According to r²SCAN, Yb2AgAuIn4 (Amm2) has a longest distance from Ag to its first shell of neighbours of 3.256 Å.